Relaxed structures from a DFT study of an O vacancy near the interface of amorphous HfO2 on amorphous SiO2 (model 2)

They can include metastable forms and reference structures, such as a clean host or a free molecule. Learned potentials proposed many of the starting structures, and made any amorphous part.

A reaction's end (FHHf40O149Si35), relaxed in HSE06:
226
Lattice="11 0 0 0 11 0 0 0 24.807" pbc="T T T"
Hf 7.717 1.771 0.288
O 4.955 9.383 0.439
O 2.425 9.885 0.431
O 7.237 8.023 0.495
Hf 1.408 0.725 0.669
O 0.74 7.67 0.688
O 8.723 3.32 1.026
Hf 6.627 4.488 1.104
O 5.315 6.149 1.16
Hf 8.607 9.279 1.264
O 4.514 3.834 1.431
Hf 10.528 4.2 1.459
Hf 4.513 1.859 1.598
O 0.287 2.207 1.626
Hf 3.354 5.539 1.627
O 8.203 0.223 1.703
Hf 5.394 8.023 1.826
O 3.367 7.748 1.947
O 6.511 2.305 1.953
O 1.54 4.492 2.144
Hf 1.548 8.691 2.142
O 0.651 10.65 2.218
O 9.858 8.522 2.491
O 2.741 1.236 2.564
O 7.368 5.235 2.691
O 6.804 9.224 2.833
O 5.112 0.346 2.9
O 10.235 5.484 2.978
Hf 7.061 0.355 3.361
Hf 0.64 1.381 3.521
O 1.123 7.248 3.557
O 3.229 5.664 3.665
O 5.399 7.194 3.901
Hf 1.231 5.167 4.005
Hf 10.091 7.307 4.017
O 2.278 9.636 4.151
Hf 3.598 0.197 4.29
O 10.983 3.186 4.347
Hf 7.152 5.519 4.57
O 7.515 1.78 4.683
O 10.171 0.757 4.757
O 8.219 7.286 4.806
O 7.876 10.134 4.9
O 1.96 1.32 5.022
O 5.468 4.427 5.001
Hf 6.447 8.597 4.99
O 4.424 1.894 5.07
O 4.96 9.995 5.224
O 10.707 8.889 5.252
O 8.065 4.054 5.44
Hf 4.218 6.004 5.413
O 10.951 5.981 5.474
Hf 9.415 2.583 5.644
O 2.392 4.529 5.632
Hf 6.144 2.679 5.96
Hf 1.641 8.971 5.953
O 6.223 6.665 6.129
Hf 9.455 10.356 6.122
Hf 2.876 2.728 6.212
O 3.016 7.487 6.198
O 2.805 10.418 6.842
O 6.01 0.916 7.037
O 6.338 8.923 7.013
O 8.89 1.077 7.074
O 10.013 3.781 7.2
O 4.497 3.144 7.26
Hf 0.045 5.551 7.371
O 8.927 8.912 7.525
O 0.315 10.127 7.457
Hf 4.861 10.247 7.5
O 4.347 5.686 7.636
Hf 7.453 7.349 7.738
O 0.959 7.529 7.737
O 1.82 2.167 7.779
O 7.093 3.267 7.767
O 9.327 6.393 7.998
O 1.813 5.021 8.229
Hf 2.942 6.849 8.325
Hf 1.704 0.213 8.642
Hf 7.246 1.253 8.711
O 3.914 8.634 8.737
Hf 5.299 4.135 8.823
O 6.954 5.54 8.792
Hf 10.486 8.606 8.761
Hf 8.688 4.318 8.904
O 3.601 0.512 9.09
O 6.09 10.552 9.074
Hf 1.458 3.423 9.486
O 10.684 4.621 9.479
O 7.177 8.056 9.51
O 8.795 2.439 9.613
O 5.819 2.332 9.719
O 0.525 1.564 9.761
O 1.657 9.561 10.025
O 3.45 3.418 10.051
O 10.21 10.041 10.168
O 7.998 0.162 10.369
O 2.917 6.764 10.38
O 10.705 7.457 10.418
O 5.152 5.293 10.508
O 8.625 5.405 10.737
Hf 9.783 1.019 10.796
Hf 4.373 1.348 10.846
Hf 3.505 8.733 10.773
Hf 6.577 9.594 10.776
Hf 6.795 6.464 10.928
O 1.439 4.519 11.241
O 5.314 7.96 11.217
O 4.645 10.336 11.198
Hf 10.591 5.463 11.384
Hf 3.439 5.012 11.624
Hf 0.26 9.044 11.733
O 7.896 8.075 11.823
O 2.688 1.452 11.94
O 9.908 3.441 11.945
O 0.24 0.427 12.157
O 5.909 1.305 12.165
O 2.224 9.083 12.632
O 8.593 1.391 12.686
O 0.365 7.108 12.709
O 6.524 5.931 12.811
Si 1.461 1.172 12.94
O 4.71 4.02 12.86
O 7.232 10.152 12.85
O 9.793 9.368 13.034
Si 7.08 0.782 13.057
Si 8.882 2.991 13.089
O 7.399 3.554 13.133
O 2.712 5.984 13.236
Si 8.287 8.87 13.152
Si 6.116 4.535 13.466
O 1.111 2.543 13.73
O 0.246 4.99 13.741
Si 1.266 6.291 13.811
H 1.61 0.275 14.071
F 3.593 10.707 14.1
Si 2.628 9.445 14.18
O 9.649 3.092 14.518
Si 0.199 3.568 14.545
O 7.932 8.148 14.534
O 6.879 1.014 14.62
O 3.696 8.419 14.824
O 6.128 4.622 15.09
O 1.33 9.389 15.189
O 1.288 6.844 15.334
O 8.458 5.802 15.694
O 5.826 9.839 15.699
Si 6.025 0.425 15.843
Si 8.581 7.434 15.836
O 10.071 8.013 15.913
O 4.583 1.15 15.975
O 0.748 3.881 16.02
Si 0.665 8.157 16.062
Si 4.661 8.772 16.065
Si 7.263 4.793 16.219
O 5.312 7.374 16.457
O 7.719 3.331 16.74
O 2.644 2.477 17.073
O 6.87 0.842 17.159
O 7.769 7.823 17.19
Si 4.089 1.851 17.348
O 3.824 9.389 17.308
Si 1.364 3.379 17.419
O 6.65 5.476 17.554
Si 6.391 7.053 17.608
Si 6.848 2.373 17.713
O 0.924 8.301 17.654
O 5.287 2.858 17.778
O 0.153 2.613 18.193
O 1.898 4.533 18.439
O 3.947 0.751 18.518
Si 3.638 10.19 18.703
O 5.782 7.478 18.999
Si 0.849 9.064 19.097
O 7.475 2.339 19.173
O 2.131 10.015 19.197
O 10.575 10.055 19.248
O 9.588 4.335 19.537
Si 10.581 3.04 19.652
O 4.615 9.64 19.854
Si 2.056 4.408 20.061
O 8.187 10.909 20.112
Si 8.165 1.497 20.345
Si 5.292 8.262 20.299
O 9.745 1.883 20.379
O 0.817 8.076 20.374
O 3.499 3.845 20.509
O 7.856 6.238 20.545
O 9.062 8.476 20.524
Si 9.495 10.011 20.453
O 0.881 3.396 20.555
Si 9.061 5.188 20.814
O 1.859 5.821 20.765
O 4.31 7.313 21.146
O 6.583 8.557 21.202
O 10.304 6.057 21.3
Si 7.929 7.678 21.303
Si 0.721 6.795 21.352
O 5.941 4.1 21.583
O 7.364 1.897 21.685
Si 4.365 3.938 21.87
O 10.068 10.414 21.904
O 8.546 4.193 21.979
Si 7.191 3.385 22.319
O 4.202 2.466 22.594
O 3.926 5.27 22.704
Si 4.325 6.867 22.705
O 0.948 7.084 22.915
O 8.263 7.503 22.877
O 3.887 10.732 23.191
O 5.802 6.93 23.326
O 3.502 8.065 23.466
Si 9.982 10.844 23.453
Si 4.231 1.251 23.643
O 8.821 0.924 23.747
O 0.389 0.51 23.86
O 6.89 3.236 23.903
Si 7.247 6.983 24.022
Si 3.693 9.47 24.265
Si 0.971 6.477 24.432
O 9.628 9.621 24.464
O 7.663 5.592 24.638
O 5.521 1.203 24.659
O 10.882 5.289 24.696
O 3.12 1.663 24.797
O 2.422 5.845 24.753
